First-principles data

HSE06 run on wurtzite GaN [P6_3mc, No. 186], Ca_Ga–Ge_Ga, charge +1, spin 1/2, about C1 symmetry, nucleus: Ga with 4 N at 1.92 to 1.96 Å, 1.96 Å from the atom with the most spin, the higher in isotropic coupling's size of 2 such (remark: the isotropic part lacks core polarization) finished: ⁶⁹Ga A-tensor eigenvalue of least magnitude = -95.4 MHz, middle principal value of A(⁶⁹Ga) by magnitude = -98.4 MHz, largest-magnitude principal value of the ⁶⁹Ga hyperfine tensor = -100 MHz